DFT results

InGaZnO4 (amorphous, low density, 4.75 g/cm³), O atom (neighbours Ga at 1.86 Å (which has 4 O), In at 2.09 Å (5 O), In at 2.21 Å (6 O)), defect-free, quenched sample 8, 1 eV broadening, energy scale calibrated to ZnO's measured peak
functional: LAK with a full core hole on r2SCAN geometries
remark: such values missed their lab check; a learned potential made the glass
photon energy at which the O K-edge absorption cross section first reaches 0.25 Mb: 531.40 eV
center of mass of the O K-edge XAS spectrum between 528 and 548 eV: 538.13 eV
location of the 1st of 2 maxima in the O K-edge absorption cross-section: 534.3 eV
O K-edge NEXAFS peak energy (2nd peak out of 2): 538.3 eV

amorphous In-Zn oxide (In:Zn = 1:2), O atom (neighbours Zn at 2.01 Å (which has 4 O), Zn at 2.03 Å (4 O), In at 2.21 Å (6 O), In at 2.23 Å (5 O)), defect-free, quenched sample 2, 1 eV broadening, energy scale calibrated to ZnO's measured peak
functional: LAK with a full core hole on r2SCAN geometries
remark: such values missed their lab check; a learned potential made the glass
photon energy at which the O K-edge absorption cross section first reaches 0.25 Mb: 531.29 eV
center of mass of the O K-edge XAS spectrum between 528 and 548 eV: 538.47 eV
location of the 1st of 3 maxima in the O K-edge absorption cross-section: 532.6 eV
O K-edge NEXAFS peak energy (2nd peak out of 3): 538.3 eV
energy of the 3rd of 3 absorption maxima at the oxygen K edge: 544.0 eV

amorphous InGaZnO_x (In/Ga/Zn molar ratio 2/1/3), O atom (neighbours In at 2.14 Å (which has 5 O), In at 2.24 Å (6 O), In at 2.26 Å (5 O), In at 2.30 Å (6 O)), defect-free, quenched sample 4, 1 eV broadening, energy scale calibrated to ZnO's measured peak
functional: r2SCAN with a full core hole
remark: such values missed their lab check; a learned potential made the glass
photon energy at which the O K-edge absorption cross section first reaches 0.25 Mb: 531.44 eV
center of mass of the O K-edge XAS spectrum between 528 and 548 eV: 538.16 eV
location of the 1st of 3 maxima in the O K-edge absorption cross-section: 533.0 eV
O K-edge NEXAFS peak energy (2nd peak out of 3): 537.7 eV
energy of the 3rd of 3 absorption maxima at the oxygen K edge: 546.8 eV

amorphous In-Ga oxide (In:Ga = 3:1), O atom (neighbours Ga at 1.85 Å (which has 4 O), In at 2.16 Å (5 O), In at 2.24 Å (3 O); 3.08 Å from the defect) at an O vacancy (charge 0; the missing O was bonded to 3 In; nearest metals In at 1.6 Å, In at 2.2 Å, In at 2.6 Å, In at 2.8 Å and Ga at 3.0 Å), 1 eV broadening, energy scale calibrated to ZnO's measured peak
functional: LAK with a full core hole on r2SCAN geometries
remark: such values missed their lab check; a learned potential made the glass
photon energy at which the O K-edge absorption cross section first reaches 0.25 Mb: 531.75 eV
center of mass of the O K-edge XAS spectrum between 528 and 548 eV: 538.05 eV
location of the 1st of 4 maxima in the O K-edge absorption cross-section: 534.4 eV
O K-edge NEXAFS peak energy (2nd peak out of 4): 536.3 eV
energy of the 3rd of 4 absorption maxima at the oxygen K edge: 538.0 eV
O K-edge XANES peak energy (peak 4 of 4): 542.0 eV

amorphous Ga-Zn oxide (Ga:Zn = 1:5), O atom (neighbours Ga at 1.78 Å (which has 4 O), Ga at 1.83 Å (4 O), Zn at 2.00 Å (4 O)), defect-free, quenched sample 1, 1 eV broadening, energy scale calibrated to ZnO's measured peak
functional: r2SCAN with a full core hole
remark: such values missed their lab check; a learned potential made the glass
photon energy at which the O K-edge absorption cross section first reaches 0.25 Mb: 532.45 eV
center of mass of the O K-edge XAS spectrum between 528 and 548 eV: 538.97 eV
location of the 1st of 3 maxima in the O K-edge absorption cross-section: 536.7 eV
O K-edge NEXAFS peak energy (2nd peak out of 3): 541.0 eV
energy of the 3rd of 3 absorption maxima at the oxygen K edge: 544.7 eV

amorphous InGaZnO_x (In/Ga/Zn molar ratio 3/2/1), O atom (neighbours Ga at 1.85 Å (which has 4 O), In at 2.21 Å (5 O), In at 2.28 Å (6 O), In at 2.32 Å (6 O)), defect-free, quenched sample 2, 1 eV broadening, energy scale calibrated to ZnO's measured peak
functional: LAK with a full core hole on r2SCAN geometries
remark: such values missed their lab check; a learned potential made the glass
photon energy at which the O K-edge absorption cross section first reaches 0.25 Mb: 532.31 eV
center of mass of the O K-edge XAS spectrum between 528 and 548 eV: 538.27 eV
location of the 1st of 3 maxima in the O K-edge absorption cross-section: 534.0 eV
O K-edge NEXAFS peak energy (2nd peak out of 3): 536.1 eV
energy of the 3rd of 3 absorption maxima at the oxygen K edge: 538.4 eV

amorphous Ga-Zn oxide (Ga:Zn = 1:1), O atom (neighbours Ga at 1.83 Å (which has 4 O), Zn at 1.93 Å (4 O), Ga at 2.04 Å (5 O)), defect-free, quenched sample 7, 1 eV broadening, energy scale calibrated to ZnO's measured peak
functional: LAK with a full core hole on r2SCAN geometries
remark: such values missed their lab check; a learned potential made the glass
photon energy at which the O K-edge absorption cross section first reaches 0.25 Mb: 532.14 eV
center of mass of the O K-edge XAS spectrum between 528 and 548 eV: 538.66 eV
location of the 1st of 2 maxima in the O K-edge absorption cross-section: 534.0 eV
O K-edge NEXAFS peak energy (2nd peak out of 2): 541.3 eV

amorphous In-Ga oxide (In:Ga = 1:1), O atom (neighbours In at 2.13 Å (which has 6 O), In at 2.14 Å (5 O), In at 2.16 Å (6 O)), defect-free, quenched sample 5, 1 eV broadening, energy scale calibrated to ZnO's measured peak
functional: r2SCAN with a full core hole
remark: such values missed their lab check; a learned potential made the glass
photon energy at which the O K-edge absorption cross section first reaches 0.25 Mb: 531.38 eV
center of mass of the O K-edge XAS spectrum between 528 and 548 eV: 538.14 eV
location of the 1st of 3 maxima in the O K-edge absorption cross-section: 533.2 eV
O K-edge NEXAFS peak energy (2nd peak out of 3): 538.3 eV
energy of the 3rd of 3 absorption maxima at the oxygen K edge: 540.4 eV

amorphous indium zinc oxide with an atomic In:Zn ratio of 5:1, O atom (neighbours In at 2.05 Å (which has 5 O), In at 2.11 Å (6 O), In at 2.12 Å (6 O)), defect-free, quenched sample 1, 1 eV broadening, energy scale calibrated to ZnO's measured peak
functional: LAK with a full core hole on r2SCAN geometries
remark: such values missed their lab check; a learned potential made the glass
photon energy at which the O K-edge absorption cross section first reaches 0.25 Mb: 531.31 eV
center of mass of the O K-edge XAS spectrum between 528 and 548 eV: 538.16 eV
location of the 1st of 2 maxima in the O K-edge absorption cross-section: 533.9 eV
O K-edge NEXAFS peak energy (2nd peak out of 2): 538.4 eV

amorphous gallium zinc oxide with an atomic Ga:Zn ratio of 5:1, O atom (neighbours Ga at 1.85 Å (which has 4 O), Ga at 1.90 Å (4 O), Ga at 1.94 Å (3 O); 2.88 Å from the defect) at an O vacancy (charge 0; the missing O was bonded to 2 Ga and 1 Zn; nearest metals Ga at 1.6 Å, Ga at 1.7 Å, Zn at 2.6 Å, Ga at 3.0 Å and Ga at 3.3 Å), 1 eV broadening, energy scale calibrated to ZnO's measured peak
functional: r2SCAN with half a core hole
remark: such values missed their lab check; a learned potential made the glass
photon energy at which the O K-edge absorption cross section first reaches 0.25 Mb: 533.38 eV
center of mass of the O K-edge XAS spectrum between 528 and 548 eV: 539.02 eV
photon energy hν of the single maximum in the O K-edge photoabsorption cross-section: 536.0 eV

amorphous InGaZnO_x (In/Ga/Zn molar ratio 2/1/1), O atom (of those within 4 Å) whose 1s level changes most at an O vacancy (charge 0)
functional: LAK with a full core hole on r2SCAN geometries
remark: such values missed their lab check; a learned potential made the glass; some sites may ionize in a larger cell; some sites include a lasting rearrangement of the glass
O K-edge onset for O bonded to 3 In (σ = 0.25 Mb, 1 eV broadening, calibrated to expt. ZnO peak, avg. of 3 sites): 531.01 eV
mean O K-edge leading-edge position at 0.25 Mb for the 3 sites with 3 In and 1 Zn in the first coordination shell (1 eV broadening, calibrated to the experimental ZnO peak position): 531.32 eV
O K-edge onset for O bonded to 4 In (σ = 0.25 Mb, 1 eV broadening, calibrated to expt. ZnO peak, avg. of 3 sites): 531.24 eV
mean O K-edge absorption onset over the 3 sites bonded to 1 In, 1 Ga and 2 Zn (cross-section threshold 0.25 Mb, 1 eV broadening, calibrated to the measured ZnO peak): 531.76 eV
mean O K-edge centroid energy for 33 sites (528–548 eV window, 1 eV broadening, calibrated against the experimental ZnO peak): 538.42 eV

amorphous In-Ga-Zn oxide (In:Ga:Zn = 2:2:1), O atom (neighbours Zn at 1.94 Å (which has 4 O), In at 2.17 Å (5 O), In at 2.23 Å (6 O), In at 2.29 Å (6 O)), defect-free, quenched sample 1, 1 eV broadening, energy scale calibrated to ZnO's measured peak
functional: LAK with a full core hole on r2SCAN geometries
remark: such values missed their lab check; a learned potential made the glass
photon energy at which the O K-edge absorption cross section first reaches 0.25 Mb: 531.33 eV
center of mass of the O K-edge XAS spectrum between 528 and 548 eV: 538.31 eV
location of the 1st of 3 maxima in the O K-edge absorption cross-section: 532.8 eV
O K-edge NEXAFS peak energy (2nd peak out of 3): 538.2 eV
energy of the 3rd of 3 absorption maxima at the oxygen K edge: 540.2 eV

amorphous indium gallium oxide with an atomic In:Ga ratio of 1:5, O atom (neighbours Ga at 1.83 Å (which has 5 O), Ga at 1.96 Å (5 O), In at 2.13 Å (6 O)), defect-free, quenched sample 7, 1 eV broadening, energy scale calibrated to ZnO's measured peak
functional: r2SCAN with half a core hole
remark: such values missed their lab check; a learned potential made the glass
photon energy at which the O K-edge absorption cross section first reaches 0.25 Mb: 532.56 eV
center of mass of the O K-edge XAS spectrum between 528 and 548 eV: 539.11 eV
location of the 1st of 3 maxima in the O K-edge absorption cross-section: 535.3 eV
O K-edge NEXAFS peak energy (2nd peak out of 3): 540.3 eV
energy of the 3rd of 3 absorption maxima at the oxygen K edge: 545.1 eV

amorphous InGaZnO_x (In/Ga/Zn molar ratio 3/1/2), O atom (neighbours Ga at 1.92 Å (which has 5 O), Zn at 2.07 Å (4 O), In at 2.12 Å (4 O), Zn at 2.25 Å (5 O); 3.31 Å from the defect) at an O vacancy (charge 0; the missing O was bonded to 3 In; nearest metals In at 1.9 Å, In at 1.9 Å, In at 2.3 Å, Zn at 3.5 Å and Zn at 3.5 Å), 1 eV broadening, energy scale calibrated to ZnO's measured peak
functional: r2SCAN with half a core hole
remark: such values missed their lab check; a learned potential made the glass
photon energy at which the O K-edge absorption cross section first reaches 0.25 Mb: 531.06 eV
center of mass of the O K-edge XAS spectrum between 528 and 548 eV: 538.39 eV
location of the 1st of 4 maxima in the O K-edge absorption cross-section: 531.6 eV
O K-edge NEXAFS peak energy (2nd peak out of 4): 535.2 eV
energy of the 3rd of 4 absorption maxima at the oxygen K edge: 539.7 eV
O K-edge XANES peak energy (peak 4 of 4): 546.4 eV

amorphous InGaZnO_x (In/Ga/Zn molar ratio 1/4/1), O atom (neighbours Ga at 1.83 Å (which has 5 O), Ga at 1.85 Å (5 O), In at 2.35 Å (7 O)), defect-free, quenched sample 5, 1 eV broadening, energy scale calibrated to ZnO's measured peak
functional: r2SCAN with a full core hole
remark: such values missed their lab check; a learned potential made the glass
photon energy at which the O K-edge absorption cross section first reaches 0.25 Mb: 532.30 eV
center of mass of the O K-edge XAS spectrum between 528 and 548 eV: 538.83 eV
location of the 1st of 4 maxima in the O K-edge absorption cross-section: 533.8 eV
O K-edge NEXAFS peak energy (2nd peak out of 4): 536.3 eV
energy of the 3rd of 4 absorption maxima at the oxygen K edge: 538.1 eV
O K-edge XANES peak energy (peak 4 of 4): 546.9 eV

amorphous In-Ga-Zn oxide (In:Ga:Zn = 3:1:1), O atom (neighbours Ga at 1.90 Å (which has 5 O), In at 2.01 Å (4 O), In at 2.03 Å (5 O); 2.67 Å from the defect) at an O vacancy (charge 0; the missing O was bonded to 4 In; nearest metals In at 1.9 Å, In at 2.3 Å, In at 2.6 Å, In at 2.6 Å and In at 2.8 Å), 1 eV broadening, energy scale calibrated to ZnO's measured peak
functional: r2SCAN with half a core hole
remark: such values missed their lab check; a learned potential made the glass; it may ionize in a larger cell
photon energy at which the O K-edge absorption cross section first reaches 0.25 Mb: 531.06 eV
center of mass of the O K-edge XAS spectrum between 528 and 548 eV: 538.98 eV
location of the 1st of 4 maxima in the O K-edge absorption cross-section: 533.5 eV
O K-edge NEXAFS peak energy (2nd peak out of 4): 536.1 eV
energy of the 3rd of 4 absorption maxima at the oxygen K edge: 540.2 eV
O K-edge XANES peak energy (peak 4 of 4): 546.2 eV

amorphous indium gallium oxide with an atomic In:Ga ratio of 2:1, O atom (neighbours Ga at 1.85 Å (which has 4 O), In at 2.07 Å (6 O), In at 2.18 Å (6 O), In at 2.39 Å (6 O)), defect-free, quenched sample 7, 1 eV broadening, energy scale calibrated to ZnO's measured peak
functional: r2SCAN with half a core hole
remark: such values missed their lab check; a learned potential made the glass
photon energy at which the O K-edge absorption cross section first reaches 0.25 Mb: 532.23 eV
center of mass of the O K-edge XAS spectrum between 528 and 548 eV: 539.06 eV
location of the 1st of 3 maxima in the O K-edge absorption cross-section: 534.2 eV
O K-edge NEXAFS peak energy (2nd peak out of 3): 538.8 eV
energy of the 3rd of 3 absorption maxima at the oxygen K edge: 546.1 eV

amorphous InGaZnO_x (In/Ga/Zn molar ratio 1/1/2), O atom (neighbours Ga at 1.79 Å (which has 4 O), Zn at 1.97 Å (4 O), In at 2.06 Å (5 O); 2.7 Å from the defect) at an O vacancy (charge +2; the missing O was bonded to 2 Ga and 1 Zn; nearest metals Zn at 2.6 Å, Ga at 2.9 Å, Ga at 3.0 Å, Zn at 3.1 Å and Zn at 3.2 Å), 1 eV broadening, energy scale calibrated to ZnO's measured peak
functional: r2SCAN with a full core hole
remark: such values missed their lab check; a learned potential made the glass; includes a lasting rearrangement of the glass
photon energy at which the O K-edge absorption cross section first reaches 0.25 Mb: 531.88 eV
center of mass of the O K-edge XAS spectrum between 528 and 548 eV: 538.45 eV
location of the 1st of 3 maxima in the O K-edge absorption cross-section: 535.5 eV
O K-edge NEXAFS peak energy (2nd peak out of 3): 543.7 eV
energy of the 3rd of 3 absorption maxima at the oxygen K edge: 547.1 eV

amorphous gallium zinc oxide with an atomic Ga:Zn ratio of 2:1, O atom (neighbours Ga at 1.85 Å (which has 4 O), Ga at 1.85 Å (4 O), Zn at 2.02 Å (4 O)), defect-free, quenched sample 4, 1 eV broadening, energy scale calibrated to ZnO's measured peak
functional: r2SCAN with half a core hole
remark: such values missed their lab check; a learned potential made the glass
photon energy at which the O K-edge absorption cross section first reaches 0.25 Mb: 532.28 eV
center of mass of the O K-edge XAS spectrum between 528 and 548 eV: 539.20 eV
location of the 1st of 3 maxima in the O K-edge absorption cross-section: 534.3 eV
O K-edge NEXAFS peak energy (2nd peak out of 3): 539.1 eV
energy of the 3rd of 3 absorption maxima at the oxygen K edge: 546.0 eV

amorphous InGaZnO_x (In/Ga/Zn molar ratio 4/2/3), O atom (of those within 4 Å) whose 1s level changes most at an O vacancy (charge +2)
functional: r2SCAN with a full core hole
remark: such values missed their lab check; a learned potential made the glass; some sites aren't minima in HSE06; some sites include a lasting rearrangement of the glass
mean O K-edge leading-edge position at 0.25 Mb for the 3 sites with 3 In and 1 Zn in the first coordination shell (1 eV broadening, calibrated to the experimental ZnO peak position): 530.93 eV
mean O K-edge centroid energy for 24 sites (528–548 eV window, 1 eV broadening, calibrated against the experimental ZnO peak): 538.41 eV
center of gravity of the O K-edge absorption spectrum between 528 and 548 eV (broadened by 1 eV, calibrated against the measured peak of ZnO, lowest of 24 sites): 537.91 eV
max E_centroid across 24 sites for O K-edge XAS (528–548 eV, 1 eV broadening, calibrated on the measured ZnO peak): 539.00 eV
1σ(E_centroid) for O K-edge XAS over 24 sites: 0.28 eV
spectral center of mass of the oxygen K-edge XAS within 528–548 eV, after 1 eV broadening and alignment to the measured ZnO peak, mean over the 5 oxygen sites whose bonded neighbors are 2 indium, 1 gallium and 1 zinc: 538.53 eV

amorphous InGaZnO_x (In/Ga/Zn molar ratio 1/1/4), O atom (of a hydroxyl; neighbours Zn at 1.97 Å (which has 4 O), Zn at 2.08 Å (5 O), Zn at 2.21 Å (5 O); H at 0.976 Å; 0.98 Å from the defect) at interstitial H (charge +1; as a hydroxyl; nearest metals Zn at 2.4 Å, Zn at 2.5 Å, Zn at 2.5 Å, Zn at 2.7 Å and In at 3.2 Å), 1 eV broadening, energy scale calibrated to ZnO's measured peak
functional: r2SCAN with half a core hole
remark: such values missed their lab check; a learned potential made the glass
photon energy at which the O K-edge absorption cross section first reaches 0.25 Mb: 533.74 eV
center of mass of the O K-edge XAS spectrum between 528 and 548 eV: 539.80 eV
location of the 1st of 2 maxima in the O K-edge absorption cross-section: 537.1 eV
O K-edge NEXAFS peak energy (2nd peak out of 2): 540.4 eV

amorphous indium zinc oxide with an atomic In:Zn ratio of 1:5, O atom (neighbours Zn at 1.89 Å (which has 4 O), Zn at 1.97 Å (4 O), Zn at 1.98 Å (4 O), Zn at 2.05 Å (4 O)), defect-free, quenched sample 5, 1 eV broadening, energy scale calibrated to ZnO's measured peak
functional: r2SCAN with half a core hole
remark: such values missed their lab check; a learned potential made the glass
photon energy at which the O K-edge absorption cross section first reaches 0.25 Mb: 532.03 eV
center of mass of the O K-edge XAS spectrum between 528 and 548 eV: 538.83 eV
location of the 1st of 2 maxima in the O K-edge absorption cross-section: 534.8 eV
O K-edge NEXAFS peak energy (2nd peak out of 2): 536.6 eV

amorphous gallium zinc oxide with an atomic Ga:Zn ratio of 1:2, O atom (neighbours Ga at 1.80 Å (which has 4 O), Zn at 2.02 Å (4 O), Zn at 2.02 Å (5 O)), defect-free, quenched sample 2, 1 eV broadening, energy scale calibrated to ZnO's measured peak
functional: LAK with a full core hole on r2SCAN geometries
remark: such values missed their lab check; a learned potential made the glass
photon energy at which the O K-edge absorption cross section first reaches 0.25 Mb: 532.04 eV
center of mass of the O K-edge XAS spectrum between 528 and 548 eV: 538.32 eV
location of the 1st of 3 maxima in the O K-edge absorption cross-section: 534.1 eV
O K-edge NEXAFS peak energy (2nd peak out of 3): 537.2 eV
energy of the 3rd of 3 absorption maxima at the oxygen K edge: 544.7 eV

amorphous indium zinc oxide with an atomic In:Zn ratio of 1:1, random O atom, defect-free
functional: LAK with a full core hole on r2SCAN geometries
remark: such values missed their lab check; a learned potential made the glass
mean O K-edge leading-edge position at 0.25 Mb for the 13 sites with 3 In and 1 Zn in the first coordination shell (1 eV broadening, calibrated to the experimental ZnO peak position): 531.52 eV
O K-edge onset for O bonded to 4 In (σ = 0.25 Mb, 1 eV broadening, calibrated to expt. ZnO peak, avg. of 6 sites): 531.31 eV
mean O K-edge leading-edge position at 0.25 Mb for the 8 sites with 1 In and 3 Zn in the first coordination shell (1 eV broadening, calibrated to the experimental ZnO peak position): 531.96 eV
mean O K-edge centroid energy for 56 sites (528–548 eV window, 1 eV broadening, calibrated against the experimental ZnO peak): 538.27 eV
center of gravity of the O K-edge absorption spectrum between 528 and 548 eV (broadened by 1 eV, calibrated against the measured peak of ZnO, lowest of 56 sites): 537.48 eV
max E_centroid across 56 sites for O K-edge XAS (528–548 eV, 1 eV broadening, calibrated on the measured ZnO peak): 538.66 eV